With rev-vdW-DF2, we obtain for graphite (C) (space group P63/mmc) a B_0 of 159 GPa. Measurements on it find a bulk modulus of 35.8 GPa (graphite, AB stacked, derived from measured elastic constants).
With SevenNet-0 (machine-learned potential), we obtain for Co1 Fe2 Ni1 (space group P6̄m2, hexagonal) a B_0 of 194 GPa.
Calculations on Mo2 N3 W1 (space group P3̄m1, trigonal) with PET-MAD-S 1.6 (machine-learned potential) yield a B_0 of 308 GPa.
With PET-OMAD-S (machine-learned potential), we obtain for As1 Ga1 In1 P1 (space group R3m, rhombohedral) a B_0 of 63 GPa.
Calculations on Hg5 Mg1 S3 Se3 (space group Pm, monoclinic) with MACE-MPA-0 (machine-learned potential) yield a B_0 of 44 GPa.
Calculations on C8 Nb7 Ta1 (space group Fmm2, orthorhombic) with MACE-MPA-0 (machine-learned potential) yield a B_0 of 330 GPa.
With GFN1-xTB (tight binding), we obtain for SnSi2Ge3 (space group Imm2) a B_0 of 75 GPa.
With PET-OMAD-S (machine-learned potential), we obtain for Ag7 Li1 (space group Fm3̄m, cubic) a B_0 of 101 GPa.
Calculations on GeSi3 (space group P2/m) with GFN1-xTB (tight binding) yield a B_0 of 82 GPa.
With SevenNet-l3i5 (machine-learned potential), we obtain for Ag4 In1 (space group P6̄m2, hexagonal) a B_0 of 73 GPa.
With SevenNet-0 (machine-learned potential), we obtain for α-quartz SiO2 (space group P3121) a B_0 of 35 GPa. As measured, it has a bulk modulus of 36.5 GPa (quartz, isotropic polycrystalline average).
With MACE-MPA-0 (machine-learned potential), we obtain for Co1 Ge1 Mg1 O4 (space group Imma, orthorhombic) a B_0 of 141 GPa.